Calculated properties

Task: estimate the DFT (r2SCAN) result for a Ga atom (neighbours O at 1.81, 1.82 and 1.83 Å; nearest metal In at 3.14 Å; 1.89 Å from the defect) at an O vacancy (charge +1; the missing O was bonded to 2 In and 1 Ga; nearest metals Ga at 1.9 Å, In at 2.0 Å, In at 2.5 Å, Ga at 3.3 Å and In at 3.7 Å) in InGaZnO4 (amorphous, low density, 4.75 g/cm³) (remark: a learned potential made the glass; this form is never the stable one in HSE06).
Answer: net s spin on the atom (in its PAW sphere) 0.027 electrons, net p spin on the atom (in its PAW sphere) 0.053 electrons and net d spin on the atom (in its PAW sphere) 0.013 electrons